Within transition-state theory on HSE06-D3(BJ)//r²SCAN+rVV10, the reaction O-H* + O-SiH3* → (O)2SiH2* + H2 (later ligand exchange; following O-H* + SiH3(NiPr2) → O-SiH3* + HNiPr2; the grafted Si is bonded to one O of the surface) on α-cristobalite SiO₂(101) slab with 4.9 single Si–OH groups per square nanometer of surface (1.63 nm² cell) (remark: r2SCAN+rVV10 missed its lab check on barriers) is found to have a log10 of the rate constant of crossing the barrier in s⁻¹ (100 °C) of -10.8, a log10 of the rate constant of crossing the barrier in s⁻¹ (200 °C) of -6.2, a log10 of the rate constant of crossing the barrier in s⁻¹ (300 °C) of -3.1 and a log10 of the rate constant of crossing the barrier in s⁻¹ (400 °C) of -1.0.